First-principles data

Fe3Pd12Au (P4/mmm)
functional: DFT (r2SCAN)
heat of formation: -0.14 eV per atom

Mg2PtNpO8 (Cmmm)
functional: DFT (r2SCAN)
heat of formation: -2.09 eV per atom

TiTaZn (Cmme)
functional: DFT (r2SCAN)
heat of formation: -0.06 eV per atom

Ti5Re4Ga (P4/mmm)
functional: DFT (r2SCAN)
heat of formation: -0.50 eV per atom

ThScCBi (P4/nmm)
functional: DFT (r2SCAN)
heat of formation: -0.68 eV per atom

Ti2NbBi (P4/mmm)
functional: DFT (r2SCAN)
heat of formation: -0.17 eV per atom

K2HfZr2S6 (C2/m)
functional: DFT (r2SCAN)
heat of formation: -1.82 eV per atom

MnIn2SbO8 (Cmmm)
functional: r2SCAN+U
heat of formation: -1.64 eV per atom

Sr4Pt2Zn3 (C2/m)
functional: DFT (r2SCAN)
heat of formation: -0.54 eV per atom

Ca5PdGa2 (I4/mcm)
functional: DFT (r2SCAN)
heat of formation: -0.44 eV per atom

C14H16O2 (P-1)
functional: r2SCAN+rVV10
heat of formation: -0.16 eV per atom

Mg2CuAuBi2 (Pm)
functional: DFT (r2SCAN)
heat of formation: -0.25 eV per atom

ScPd4Al3 (R-3m)
functional: DFT (r2SCAN)
heat of formation: -0.92 eV per atom

Tl3YI6 (C2)
functional: r2SCAN+rVV10
heat of formation: -1.05 eV per atom

BaCu2Sn2 (I4/mmm)
functional: DFT (r2SCAN)
heat of formation: -0.36 eV per atom

Rb (Fddd)
functional: DFT (r2SCAN)
heat of formation: 0.06 eV per atom

Ba3In2Sb4 (Pnnm)
functional: r2SCAN+rVV10
heat of formation: -0.93 eV per atom

ordered HgSe0.8S0.2 (R3m)
functional: r2SCAN+rVV10
heat of formation: -0.22 eV per atom

Nb5O12F (Pmma)
functional: DFT (r2SCAN)
heat of formation: -2.91 eV per atom

YCu2Ga3 (C2/m)
functional: DFT (r2SCAN)
heat of formation: -0.44 eV per atom

Ca3NiSi3 (C2/m)
functional: DFT (r2SCAN)
heat of formation: -0.56 eV per atom

HfPd9Ga2 (P4/mmm)
functional: DFT (r2SCAN)
heat of formation: -0.62 eV per atom

K3CeNp2O9 (Cm)
functional: DFT (r2SCAN)
heat of formation: -2.98 eV per atom

TbRhGe (Pnma)
functional: DFT (r2SCAN)
heat of formation: -1.06 eV per atom

KGdFeO3 (Cmcm)
functional: r2SCAN+U
heat of formation: -2.36 eV per atom

BaTa2O6 (C2/m)
functional: DFT (r2SCAN)
heat of formation: -3.22 eV per atom

MnIrGe (Pnma)
functional: DFT (r2SCAN)
heat of formation: -0.41 eV per atom

perovskite NaSbO3
functional: DFT (r2SCAN)
heat of formation: -1.74 eV per atom

Zr3Rh2Ag (P4/mmm)
functional: DFT (r2SCAN)
heat of formation: -0.53 eV per atom

CaLaPd4Ga2 (P-6m2)
functional: DFT (r2SCAN)
heat of formation: -0.81 eV per atom

Ca6Pd2AuN (P21/c)
functional: DFT (r2SCAN)
heat of formation: -0.67 eV per atom

CaBi2S4 (Pnma)
functional: r2SCAN+rVV10
heat of formation: -1.01 eV per atom